Calculated properties

B2CNi2Y in I4/mmm, structure optimized with r2SCAN
functional: LAK
ρλ along the a axis at constant λ: 9.44 ×10⁻¹⁶ Ω m²
(ρ₀λ)_c, constant mean free path: 11.1 ×10⁻¹⁶ Ω m²
constant-mean-free-path ρλ (harmonic mean over the three principal axes): 9.92 ×10⁻¹⁶ Ω m²

the gas-phase dissociative ionization e⁻ + NHiPr → iPr + NH⁺ + 2 e⁻, parent molecule: isopropylaminyl radical
functional: CCSD(T)//ωB97X-D3(BJ)
remark: not checked against measurements; a ground state's spin is unsure; spin-contaminated
thermodynamic threshold energy at 0 K: 16.77 eV

reduced-density amorphous InGaZnO4 (ρ = 5.24 g cm⁻³), O atom (bonded to 2 Ga and 1 Zn; 2.97 Å from the defect) at an O vacancy (charge +2; the missing O was bonded to 2 Ga and 2 Zn; nearest metals Zn at 1.8 Å, Zn at 2.5 Å, Ga at 2.5 Å, Ga at 2.6 Å and Zn at 3.5 Å)
functional: DFT-r2SCAN
remark: such values missed their lab check; a learned potential made the glass; includes a lasting rearrangement of the glass; the sign means little, as η is near 1
¹⁷O QCC (C_Q): -4.91 MHz
quadrupolar asymmetry parameter ηQ: 1

HfO4Zr in Cmmm, La dopant on a Hf site (LaHf)
functional: DD-RSH-CAM
remark: less sure for a partly filled d or f shell; a lower state may be missing; this method missed its lab check
E(−/0) - E_VBM: 1.39 eV
E_CBM - E(−/0): 5.06 eV

the gas-phase dissociation TaO2Cl → TaO2 + Cl
functional: B2GP-PLYP-D3(BJ)//ωB97X-D3(BJ)
remark: not checked against measurements
bond strength (BDE, 0 K): 4.56 eV

gas-phase reaction Pt(Me-amd)2 → Pt(Me-amd) + Me-amd, Me-amd: N,N'-dimethylacetamidinato
functional: a collision-limit estimate on ωB97M-V//PBE0-D3(BJ)
remark: not checked against measurements; unsure, as CCSD(T) disagrees
log10 of an upper bound on the high-pressure rate constant in s⁻¹ at 200 °C: -28.0
log10 of an upper bound on the high-pressure rate constant in s⁻¹ at 300 °C: -19.3
log10 of an upper bound on the high-pressure rate constant in s⁻¹ at 400 °C: -13.2

electron-impact ion-pair formation from gas-phase RuI2 giving RuI⁺ and I⁻
functional: ωB97M-V//ωB97X-D3(BJ)
remark: not checked against measurements
thermodynamic threshold energy at 0 K: 7.53 eV

Si-I, Co on a lattice site (CoSi), defect charge -2, electron spin 3/2, local symmetry close to Td
functional: r²SCAN on HSE06 geometries
remark: sensitive to the k-mesh
total net spin on cobalt atoms: 1.99 electrons
total net spin on silicon atoms: 1.01 electrons

reaction Mo((CH3)3CN)2* → Mo(CH3C(CH2)(CH3)N)((CH3)3CN)* + H* on Mo/N-terminated β-Mo2N(001)
functional: harmonic transition-state theory on optB88-vdW//rev-vdW-DF2
remark: the same calculation in rev-vdW-DF2 missed its lab check on barriers; the program warned about an electronic state
log10 k_fwd (s⁻¹) at 200 °C: 4.5
log10 k_fwd (s⁻¹) at 300 °C: 5.9
log10 k_fwd (s⁻¹) at 400 °C: 6.9
log10 of the reverse rate constant in s⁻¹ at 300 °C, per site at unit coverages: 5.3

a-HfAl2O5, reaction Al-O + NH3 → Al-NH2 + H-O of one molecule with one Al-O bond, in the transition state of attack at Al bonded to 4 O, leaving O bonded to 3 Al at 120° and 131° to the reacting bond, a single 1.8 Å bond selected for low TS energy
functional: r²SCAN+rVV10
remark: a learned potential made the glass; other bonds change too
imaginary frequency (rest of the glass fixed): 791 cm-1
leaving-group distance d(Al–O_lg) at the attacked Al: 3.11 Å
internuclear distance r between the attacked aluminum and the nitrogen of the attacking molecule: 2.54 Å
interatomic distance between the reacting molecule's N and the migrating H: 1.32 Å
d(O_leaving–H_transferred): 1.21 Å

Hf(N(CH3)2)N adsorbed on Hf/N-terminated HfN(100)
functional: optB88-vdW//rev-vdW-DF2
remark: the same calculation in rev-vdW-DF2 missed its lab check; the program warned about an electronic state
formation energy ΔEf with respect to solid hafnium and gaseous CH4, NH3 and H2: 0.00 eV

SiH3(NMe2) adsorbed on α-quartz SiO2(0001) with 9.7 geminal silanols per nm², adsorbed without dissociation, 0.70/nm²
functional: r²SCAN+rVV10
deformation energy of the substrate: 0.32 eV
adsorbate contribution to the deformation energy: 0.12 eV
interaction term of the adsorption energy, with adsorbate and surface in their deformed geometries: -1.02 eV
E_ads,nl (nonlocal dispersion part of the adsorption energy): -0.26 eV

Al in Fm-3m, F interstitial (F_i), lowest-energy site, F coordinated by 4 Al, F from HF with H2 released
functional: DFT-r2SCAN
remark: not checked against measurements
energy of solution ΔE_sol (ZPE not included): 0.67 eV
dissolution energy including zero-point vibrational energy: 0.60 eV

yttrium-doped Hf0.5Zr0.5O2 in the polar Pca2_1 phase, Y on 6.25% of cation sites with compensating V_O on 1.56% of O sites, -2% biaxially strained (111) film, disorder represented by a single Hf15Zr15Y2O63 SQS, concerted polarization flip, polar and spacer layers exchanging roles
functional: HSE06 on r²SCAN+rVV10 geometries
calculated bandgap energy (at the transition state): 5.2 eV

splitting of SiBr2N(CH3)2* into N(CH3)2* and SiBr2* on the TaSi2(10-12) surface with silicon as the outermost layer
functional: rev-vdW-DF2
remark: this method missed its lab check
activation energy (Ea) relative to the adsorbed reactant state: 0.75 eV

gas-phase dissociation MeOCH2CH2OMe → CH3OCHCH2OCH3 + H, parent molecule: 1,2-dimethoxyethane
functional: PBE0-D3(BJ)//ωB97X-D3(BJ)
remark: not checked against measurements
bond strength (BDE, 0 K): 3.81 eV

gaseous HfF4(PH3), name: tetrafluoro(phosphine)hafnium
functional: ωB97X-D3(BJ)
q_Hirshfeld(Hf): 0.87 e
Hirshfeld partial charge on each fluorine atom: -0.28 e
net Hirshfeld charge of the phosphine fragment: 0.26 e

gaseous SiCl2(OH)2⁺, doublet, cation of: dichlorodihydroxysilane
functional: ωB97X-D3(BJ)
zero-point energy: 0.866 eV
lowest harmonic frequency: 121 cm-1
highest harmonic frequency ω_max: 3891 cm-1

clean RuAl(110), Si atom (bonded to 3 H and N) of intact adsorbed SiH3(NiPr2), adsorbate coverage of 1.00 per nm²
functional: r²SCAN ΔSCF on r²SCAN+rVV10 geometries
remark: its lab check passed, but had no case like this; at best metastable, as a reacted form is lower; the hole is probably overscreened in this small cell; a charge-transfer final state, so the main line may lie higher
Fermi-referenced Si 2p3/2 XPS binding energy calibrated to a single measured peak: 101.14 eV

β-N4Si3, O interstitial (O_i), lowest-energy structure on the migration pathway
functional: DFT-r2SCAN
remark: not checked against measurements
V_rel (q = 0): 2.6 Å3

SiO2 on a Si(110) substrate, Si dangling bond (backed by three Si, a centre of the Pb family) near the interface, 0.7 Å into the Si from interface 2, total charge 0, reaction: Si• + HF → Si-F + H
functional: r²SCAN+rVV10
remark: one path at one site in one model; the released atom ends up bonded, not free; an end point may not be fully relaxed; more than one step, with one saddle converged; not checked against measurements
transition-state energy relative to the isolated neutral dangling bond and gas-phase HF: 0.79 eV

dimer-reconstructed clean (100) surface of germanium, p(2×2) with buckled dimers, removal of one surface atom as Ge(g), A = 1.28 nm² per surface cell
functional: r²SCAN+rVV10
remark: not checked against measurements; an upper bound
lowest removal energy found among the sites, with any ligands supplied by the surface: 5.17 eV

BCoW in Pnma, r²SCAN geometry, b < a < c setting
functional: HSE06 + Boltzmann transport with a constant mean free path
remark: the same calculation in r2SCAN missed its lab check
normal Hall coefficient at 295 K (low field along a, negative for n-type conduction): 4.48 ×10⁻¹⁰ m³/C
weak-field ordinary Hall coefficient at 295 K with the magnetic field along the b axis: 9.33 ×10⁻¹⁰ m³/C
low-field ordinary RH (295 K, H ∥ c): -13.3 ×10⁻¹⁰ m³/C
direction-averaged ordinary low-field Hall coefficient RH at 295 K (negative for electrons): 0.155 ×10⁻¹⁰ m³/C

aqueous cleavage of the Si-H bond of Si(OSiH3)3-H (a cluster model of silicon's native oxide) by water (helped by ethylenediamine), 3 extra explicit H2O, [etchant] = 1 M, associative pathway
functional: PBE0-D3(BJ)/SMD//B3LYP-D4
remark: this method missed its lab check; the change with temperature is unreliable
log10(k_Eyring/s⁻¹) per bond at 80 °C with 1 mol/L etchant: 2.5